1. cubic MnCo₂Sn in Fm3̄m: DFT-HSE06 density of states N(E) averaged over approximately EF ± 0.2 eV 0.581 states/eV per atom, spin polarization near EF -61.57 %, largest single-site spin moment (m_max) 4.091 μ_B [observed: ordered moment 4 μB (L2_1, for Mn)]
2. monoclinic BaAs₂P in C2/m: DFT-PBEsol (remark: without LO-TO splitting) highest Γ-point phonon frequency 422 cm-1
3. tetragonal TiZrTa₂Si₂ in I4mm: DFT-HSE06 density of states N(E) averaged over approximately EF ± 0.2 eV 0.363 states/eV per atom
4. V2WTi2 in R-3m: DFT-PBEsol density of states N(E) averaged over approximately EF ± 0.2 eV 1.459 states/eV per atom, GH 39.75 GPa, Young's modulus (Voigt–Reuss–Hill average) 111.2 GPa, elastic stiffness constant C11 242.4 GPa, elastic stiffness constant C12 139.2 GPa, elastic stiffness constant C13 168.7 GPa
5. triclinic W₂Al₂S₅O₃ in P1: DFT-PBEsol compression modulus 115 GPa
6. tetragonal InGaN₂ in P4̄m2, biaxially strained by -1% in the (100) plane: PET-OMat-S (machine-learned potential) energy difference ΔE with respect to the unstrained lattice 2.573 meV atom⁻¹, average in-plane normal stress (+ tensile, − compressive) -3.019 GPa
7. tetragonal CdHg₂ZnTe₄ in P4̄m2, biaxially strained by +1% in the (110) plane: PET-OMat-S (machine-learned potential) energy difference ΔE with respect to the unstrained lattice 0.830 meV atom⁻¹, average in-plane normal stress (+ tensile, − compressive) 0.390 GPa
8. monoclinic CdHg₂ZnTeS₃ in Cm: DFT (LDA) (remark: doubtful: it includes the strain energy of another functional's geometry) E_mix (ref. CdHg₂ZnTe₄ and CdHg₂ZnS₄, both Cm) 54.95 meV atom⁻¹